Calculated properties

crystal	symmetry	theory	remark	formation enthalpy [eV/atom]
tetragonal intermetallic Zr5Mn3	P4/mmm, No. 123	r²SCAN	doubtful: a missing or small moment may come from starting with too little spin, or none	0.12
YCo3	R-3m	SevenNet-l3i5 (machine-learned potential)	-	-0.20
CaScPb6	P4/mmm	LDA	doubtful: it includes the strain energy of another functional's geometry	-0.29
GdAu2Si2	P4/nmm	PET-OMat-S (machine-learned potential)	-	-0.57
ZnCdGe2P3As	P1	HSE	doubtful: it includes the strain energy of another functional's geometry	-0.19
tetragonal La2ScAlO6 (lanthanum scandium aluminum oxide)	I4/m, No. 87	HSE	-	-3.59
rhombohedral SnZn4SSe4	R3m, No. 160	LDA	doubtful: it includes the strain energy of another functional's geometry	-0.44
triclinic Na4Li4HfSnO8	P-1, No. 2	GGA-PBEsol	-	-2.11
monoclinic PtPd2NiGe4 (platinum palladium nickel germanide)	Pm, No. 6	r²SCAN+rVV10	doubtful: it includes the strain energy of another functional's geometry	-0.41
rhombohedral Au2Ga2C3 (gold gallium carbide)	R3m, No. 160	r²SCAN	-	1.06
orthorhombic Mn2Fe2PdPt5Ni6	Fmm2, No. 42	r²SCAN	-	-0.34
tetragonal ordered HgS0.75Se0.25	P-4m2, No. 115	N12	-	-0.11